Formula; Method; Remark; Reaction threshold energy from thermochemistry at 0 K [eV]
gas-phase ion-pair dissociation e⁻ + FeI(CO)4 → Fe(CO)4⁺ + I⁻ + e⁻; r2SCAN-D4//ωB97X-D3(BJ); "not checked against measurements; a ground state's spin is unsure"; 6.92